DFT results

hydroxylated monoclinic ZrO2(-111), with 4.5 bridging OH per nm², bis(ethylcyclopentadienyl)ruthenium adsorbed on a full inhibitor layer of aniline (bound by aniline + OH* → C6H6N* + H2O; 2.3 per nm²), less one molecule per cell,, 1.33 nm² cell, gas at 10 Pa / transition-state theory on optB88-vdW//r2SCAN+rVV10 (remark: not checked against measurements; with estimated vibrations) / log10 of the equilibrium fractional coverage by the intact molecule at 250 °C, ignoring reactions -1.1
tetragonal HfO₂ (P42/nmc), clamped to the polar phase's (001) plane at +1% biaxial strain, in its own lowest orientation / RPA@r2SCAN on r2SCAN+rVV10 geometries (remark: the same calculation in r2SCAN+rVV10 missed its lab check) / energy difference from the polar Pca2_1 film, E − E_film(Pca2_1) 88.3 meV per formula unit